O-deficient site (V_O) with added H close to the a-HfO<sub>2</sub>/a-In<sub>2</sub>O<sub>3</sub> interface, 1.3 Å from interface 1 on the amorphous In<sub>2</sub>O<sub>3</sub> side / hybrid DFT (HSE06) (remark: one site in one model; a nearby site is lower; a lower state of another sort isn't counted; a lower structure may be missing; the passivant doesn't stay bonded at the defect; its depth differs with its charge; not checked against measurements) / binding energy (positive if bound) relative to a free H atom (Fermi level at the VBM of amorphous In2O3): 5.35 eV / binding energy (positive if bound) relative to a free H atom (Fermi level at mid-gap of amorphous In2O3): 4.33 eV / binding energy (positive if bound) relative to a free H atom (Fermi level at the CBM of amorphous In2O3): 3.31 eV
alpha-GaN, point defect Ni<sub>i</sub>, total magnetic moment 1 μB for q = +1 and 0 μB for q = 0 / DFT (r2SCAN) (remark: this method missed its lab check) / transition level above valence band (+1/0): 1.47 eV / transition level below conduction band (+1/0): 0.89 eV
gas-phase reaction WCl5 + Si(OH)(NH2)3 → W(OSi(NH2)3)Cl4 + HCl, second reactant: a molecular model of a silanol on nitride; surface modeled: silicon nitride / PBE0-D3(BJ)//ωB97X-D3(BJ) (remark: not checked against measurements; strong spin-orbit coupling is left out) / activation enthalpy at 298 K (from separated reactants, doublet path): -31.3 kJ/mol
the gas-phase dissociative electron attachment e⁻ + NiH(dmap) → Ni(dmap)⁻ + H, dmap: 1-dimethylamino-2-propoxo / B2GP-PLYP-D3(BJ)//ωB97X-D3(BJ) (remark: not checked against measurements; a ground state's spin is unsure; an electronic state is unsure) / thermochemical threshold energy at 0 K: 2.86 eV